[rev-vdW-DF2//r²SCAN+rVV10] amorphous SiO2 with 4.1 OH per 100 Å² of surface, tetrakis(dimethylamido)hafnium adsorbed on a full inhibitor layer of methanesulfonic acid (bound by MeSO3H + OH* → CH3SO3* + H2O; 3.4 per nm²), less one molecule per cell,, 1.45 nm² cell (remark: not checked against measurements; one patch of a glass that a learned potential made; the slab has a lower form): molecular E_ads, negative for exothermic adsorption = -0.66 eV
[optB88-vdW//rev-vdW-DF2] the reaction CH2CCCH2CHC* → CH2CCCHCHC* + H* on Ir(211) (remark: the same calculation in rev-vdW-DF2 missed its lab check): intrinsic activation energy of the surface step, from the adsorbed reactant = 1.09 eV
[hybrid DFT (HSE06)] anatase TiO2 [I41/amd], interstitial K (remark: a lower state may be missing; this method missed its lab check): highest stable charge state = 1 e, lowest thermodynamically stable charge state = 0.00 e
[rev-vdW-DF2//r²SCAN+rVV10] chlorinated monoclinic HfO2(-111) surface at a Cl coverage of 9.2 nm⁻², reaction Hf(CH3)4* → Hf vacancy + Hf(CH3)4(g) at a top Hf atom (originally bonded to 4 O and 3 Cl), 1.31 nm² cell (remark: not checked against measurements; includes the strain of a crowded layer; may include a rearrangement of the surface): etch product desorption energy = 1.15 eV
[r²SCAN+rVV10] zinc-blende-type AlN alloyed with Sc at a cation fraction of 12.5%, stress-free, one quasi-random Al42Sc6N48 cell: mean Bader net atomic charge on aluminum = 2.49 e, mean Bader net atomic charge on scandium = 1.87 e, mean Bader net atomic charge on nitrogen = -2.41 e
[r²SCAN-D4//ωB97X-D3(BJ)] gas-phase dissociation SiF(NMe2) → Si(NMe2) + F (remark: not checked against measurements): 0 K bond dissociation energy = 6.21 eV
[DD-RSH-CAM] 3C-SiC, point defect La_Si (remark: this method missed its lab check on levels): PL FWHM (300 K, hole capture, initial charge -1) = 0.45 eV
[ωB97M-V//ωB97X-D3(BJ)] dissociative electron ionisation of an isolated TeOF4 molecule into TeOF3⁺, atomic fluorine and 2 outgoing electrons (remark: not checked against measurements; unsure, as CCSD(T) disagrees; a ground state's spin is unsure): thermodynamic threshold energy at 0 K = 14.02 eV
[DLPNO-CCSD(T)/CBS//B3LYP-D4 plus ωB97M-V/SMD solvation] aqueous-phase Cl2 oxidation of the Si(SiH3)F2-SiH3 cluster model of Si at its Si-Si bond, 3 further explicit waters, etchant at 1 mol/L, an alternative to the lowest path found, one-step oxidation (remark: this method missed its lab check): largest free energy barrier at 25 °C measured from the reactants or any preceding minimum = 81.6 kJ mol⁻¹
[DFT (r2SCAN)] diamond cubic Si, H_i–H_i center, charge 0, nearly D2d symmetry: bond length r(H–H) in the defect center (64-site supercell, one k point) = 0.767 Å, net spin magnetic moment = 0 μB
[HSE06 on r²SCAN geometries] InGaZnO4 (amorphous, quench rate = 270 K/ps), In atom (neighbours O at 2.02, 2.03, 2.08, 2.29 and 2.44 Å; nearest metal In at 3.17 Å; 4.91 Å from the defect) at an O vacancy (charge +1; the missing O was bonded to 2 In, 1 Ga and 1 Zn; nearest metals In at 1.9 Å, Zn at 2.3 Å, In at 2.8 Å, Ga at 3.3 Å and Ga at 3.4 Å) (remark: a learned potential made the glass; it may ionize in a larger cell; this form is never the stable one in HSE06): spin-up minus spin-down s-electron count in the atomic PAW sphere = 0.005 electrons, atomic p spin population (PAW sphere) = 0.002 electrons, d spin density integrated over the atom's PAW sphere = 0.000 electrons
[B3LYP-D4/C-PCM with no outer waters] aqueous [WO(OH)2(H2O)3]²⁺, distorted octahedral, singlet: highest harmonic frequency = 3793 1/cm